Formula	Space group	Case	Method	Calculated VBM–CBM gap [eV]
La3GdPt4Bi4	P-43m, #215	ε = +1.5% along [001], all other strain components zero	PBE	0.00